hexagonal lutetium(III) hydroxide by HSE06 → calculated smallest valence-to-conduction band separation at the same k-point 5.49 eV
C3H3S2Cl in No. 63 by r²SCAN+D4 → calculated smallest valence-to-conduction band separation at the same k-point 1.73 eV
Rb2PdS2 (rubidium palladium sulfide) in No. 71 by HSE06 → calculated smallest valence-to-conduction band separation at the same k-point 2.80 eV
Tl4AuBr3 in I-43m by HSE06 → calculated smallest valence-to-conduction band separation at the same k-point 1.25 eV
ThSiN3 in No. 14 by HSE06 → calculated smallest valence-to-conduction band separation at the same k-point 1.60 eV
BaBiF6 in P1 by HSE06 → calculated smallest valence-to-conduction band separation at the same k-point 2.89 eV
NaCo5CrS7 in P3m1 by r²SCAN → calculated smallest valence-to-conduction band separation at the same k-point 0.49 eV
CsNa2Sb in Fm-3m by HSE06 → calculated smallest valence-to-conduction band separation at the same k-point 1.47 eV